{"formula": "2H-SiC", "sg": "P63mc", "case": "started as wurtzite", "xc": "GGA-PBEsol", "remark": "doubtful: it includes the strain energy of another functional's geometry", "energy relative to the P3m1 phase [meV atom⁻¹]": 3.83}